Al4As3P (space group P-43m)
functional: r2SCAN
formation energy per atom: -0.66 eV per atom

NbW2MoS8 (space group P3m1)
functional: r2SCAN+D3(BJ)
a: 3.208 Å
unit cell dimension c: 24.57 Å